First-principles data

the gas-phase reaction MgH2 → MgH + H / a collision-limit estimate on ωB97M-V//PBE0-D3(BJ) (remark: not checked against measurements) / maximum possible log10 k∞ at 200 °C, k∞ in s⁻¹ -16.8 / maximum possible log10 k∞ at 300 °C, k∞ in s⁻¹ -11.0 / maximum possible log10 k∞ at 400 °C, k∞ in s⁻¹ -6.9
gas-phase abstraction reaction of SiH₃N(CH₃)₂ with NH₂ to give SiH₂N(CH₃)₂ and NH₃ / transition-state theory with Eckart tunneling on r²SCAN-D4//ωB97X-D3(BJ) / log₁₀ of the rate coefficient in cm³ molecule⁻¹ s⁻¹ at 100 °C in the high-pressure limit -12.3 / log₁₀ of the rate coefficient in cm³ molecule⁻¹ s⁻¹ at 200 °C in the high-pressure limit -12.4 / log₁₀ of the rate coefficient in cm³ molecule⁻¹ s⁻¹ at 300 °C in the high-pressure limit -12.5 / log₁₀ of the rate coefficient in cm³ molecule⁻¹ s⁻¹ at 400 °C in the high-pressure limit -12.5
amorphous InGaZnO₄ generated with a cooling rate of 3 K/ps, O atom (bonded to 2 Ga and 1 Zn; 3.19 Å from the defect) at an O vacancy (charge 0; the missing O was bonded to 1 In, 1 Ga and 2 Zn; nearest metals Ga at 1.6 Å, Zn at 1.9 Å, Zn at 2.5 Å, In at 2.5 Å and Ga at 3.5 Å) / LAK on r²SCAN geometries (remark: such values missed their lab check; a learned potential made the glass) / nuclear quadrupole coupling constant C_Q of ¹⁷O 3.85 MHz
wurtzite AlN (P6₃mc, #186), Hᵢ–O(N) center, charge +1, spin 1/2, about Cs symmetry, nucleus: Al with 3 N at 1.87 to 1.89 Å, 1 H at 1.96 Å and 1 O at 1.98 Å, 1.96 Å from the atom with the most spin, mean of 2 alike / PBEsol on HSE06 geometries (remark: this charge is never the stable one) / ²⁷Al quadrupolar coupling constant 13.1 MHz / Voronoi spin population of the atom 0.010 electrons
gaseous InH2Br, name: bromodihydridoindium / binary-encounter-Bethe (BEB) theory on Hartree-Fock orbitals with an ωB97M-V threshold (remark: not checked against measurements) / Maxwellian-averaged ionization rate coefficient at an electron temperature of 2 eV 3e-16 m³/s / Maxwellian-averaged ionization rate coefficient at an electron temperature of 3 eV 2.5e-15 m³/s / Maxwellian-averaged ionization rate coefficient at an electron temperature of 5 eV 1.5e-14 m³/s / Maxwellian-averaged ionization rate coefficient at an electron temperature of 10 eV 7.2e-14 m³/s
CF adsorbed on bare Si(100), with buckled dimers (p(2×2)), coverage 0.85 per nm², intact / ωB97M-V//r²SCAN+rVV10 (remark: the same calculation in r2SCAN+rVV10 missed its lab check; at best metastable, as a reacted form is lower in r2SCAN+rVV10) / adsorption energy (negative if bound) -3.18 eV
amorphous SiO₂ surface at a coverage of 4.1 OH per nm², C atom (in C2H8NSi; bonded to 3 H and N; one of 2 alike) of the adsorbed product of the step O-SiH(NMe2)2* → O-SiH2(NMe2)* + MeN=CH2 (earlier: SiH(NMe2)3 binds at O-H and loses NMe2 as HNMe2), adsorbed at an areal density of 0.69/nm² / r²SCAN+rVV10 (remark: one small patch, and a learned potential made the glass; the surface is metastable, as it has a lower form; the product may have lower forms) / shortest C-H bond distance 1.09 Å / d_max(C–H) 1.10 Å / carbon–nitrogen bond length 1.47 Å / Δz above the uppermost heavy atom of the adsorbate-free surface -0.6 Å
amorphous indium gallium zinc oxide with an atomic ratio of In:Ga:Zn = 2:1:2, O atom (bonded to 1 In and 2 Zn; to 1 In and 3 Zn without the defect; 2.96 Å from the defect) at an O vacancy (charge +2; the missing O was bonded to 1 In and 3 Zn; nearest metals Zn at 1.8 Å, Zn at 2.7 Å, In at 3.1 Å, Zn at 3.5 Å and Ga at 3.6 Å) / HSE06 on r²SCAN geometries (remark: such values missed their lab check; a learned potential made the glass; includes a lasting rearrangement of the glass) / nuclear quadrupole coupling constant C_Q of ¹⁷O 4.64 MHz
the gas-phase ion-pair formation e⁻ + ZrCl4(AsH3) → ZrCl3(AsH3)⁺ + Cl⁻ + e⁻ / r²SCAN-D4//ωB97X-D3(BJ) (remark: not checked against measurements) / reaction threshold energy from thermochemistry at 0 K 7.62 eV
rutile TiO2 with 1 Ge for Ti in 8 formula units, (101) film clamped to the lattice of MoO2, space group P1, the ideal rutile cell's axes, single domain at 0 K and fixed strain / DFT-LDA (remark: the same calculation in r2SCAN+rVV10 missed its lab check; the cell is polar, so this may be a frozen ferroelectric's response; r2SCAN+rVV10 missed a lab check of how strain shifts anatase's soft mode; undoped rutile TiO2 comes out much too soft) / P_ind normal to the film (E = 1 MV/cm, softer sense) 9.81 μC/cm² / energy density ∫E dP on charging to 1 MV/cm in the softer of the two out-of-plane directions 4.98 J/cm³
zinc-blende GaP, Co(Ga) defect, ground-state configuration in each charge state / DD-r²SCAN (remark: not checked against measurements) / triply degenerate eigenvalue of the elastic dipole tensor (q = -1, EF = Ev, > 0 for dilatation of the crystal) -1.8 eV
exit-channel complex of the gas-phase ZnCl₂ + AlH(CH₃)₂ → ZnHCl + Al(CH₃)₂Cl ligand exchange, multiplicity = 1 / r²SCAN-D4//ωB97X-D3(BJ) (remark: not checked against measurements) / enthalpy minus the summed enthalpies of the isolated reactants, all at 298 K -178.7 kJ/mol